Computed values

In2BrI [Cm], +2% biaxial strain in the (001) plane; DFT (LDA); maximum first-shell bond length around bromine 3.311 Å; (001) out-of-plane strain -2.004 %
demicheleite-(Br) (BiSBr) [Pnma], +2.4% uniaxial strain along [001]; PBE+D3(BJ); maximum first-shell bond length around bromine 3.052 Å; mean transverse normal strain -0.678 %
orthorhombic Ag1 Br2 F3 Na4 [Immm], uniaxially strained by -2% along [010]; DFT-PBEsol; maximum first-shell bond length around bromine 3.054 Å; mean transverse normal strain 0.421 %
orthorhombic Br1 I2 K1 Sn1 [Amm2], under 1.5 GPa pressure; DFT-r2SCAN; maximum first-shell bond length around bromine 3.348 Å; volume change -8.510 %